At the LDA level, Al2NP in R3m (+2.4% biaxial (0001) strain at constant perpendicular cell length) shows a strain energy of 12.47 meV/atom and an average in-plane stress (tensile positive) of 5.730 GPa. At the MACE-MPA-0 (machine-learned potential) level, Cs2Al2SO3 in R-3m (+0.75% biaxial strain in the (0001) plane) shows a strain energy of 1.277 meV/atom and an average in-plane stress (tensile positive) of 1.289 GPa. According to PET-MAD-S 1.6 (machine-learned potential), Ni3PtSi4 in Pm (strained +2.25% in shear between [100] and [010]) has a strain energy of 2.074 meV/atom and a τ_shear of 2.333 GPa. At the PET-OMat-S (machine-learned potential) level, ordered Cd0.5Zn0.5O in Pmc2_1 (+2.25% biaxial (010) strain at constant perpendicular cell length) shows a strain energy of 9.956 meV/atom and an average in-plane stress (tensile positive) of 4.678 GPa. According to PBEsol, dyscrasite (Ag3Sb) in Pmm2 (+0.5% (001) biaxial strain) (remark: doubtful) has a strain energy of 0.358 meV/atom. According to MEAM (force field), Fe4CoNi3 in P4mm (+2.4% biaxial (100) strain at constant perpendicular cell length) has a strain energy of 16.16 meV/atom and an average in-plane stress (tensile positive) of 8.847 GPa. At the r²SCAN+rVV10 level, CdHgSeTe in Pmm2 (-2% biaxial strain in the (001) plane) shows a strain energy of 3.203 meV/atom and an average in-plane stress (tensile positive) of -0.804 GPa. At the PBEsol level, InGaO3 in R32 (+1.5% (10-10) biaxial strain) shows a strain energy of 4.060 meV/atom and an average in-plane stress (tensile positive) of 4.091 GPa.